DFT-r2SCAN gives TlCuMoSe2S2 (No. 5) an E_form of -0.51 eV per atom.

When Fe3O4 (magnetite, α, Fd-3m) is measured, the formation enthalpy is -1118.4 kJ/mol (298 K). r²SCAN+U gives Fe3O4 (I41/amd) an E_form of -1.64 eV per atom.

r²SCAN+rVV10 gives In2RuMoSe6 (No. 1) an E_form of -0.59 eV per atom.

r²SCAN+rVV10 gives ZnB4Sb3 (No. 2) an E_form of 0.03 eV per atom.

r²SCAN+D4 predicts that Nb2WO5I6 (C2) has an E_form of -1.54 eV per atom.

DFT-r2SCAN gives TiGe3 (No. 11) an E_form of -0.27 eV per atom.

r²SCAN+rVV10 predicts that Be2TeSe (No. 115) has an E_form of -0.66 eV per atom.

DFT-r2SCAN gives ScTh3P2O3N (No. 156) an E_form of -2.86 eV per atom.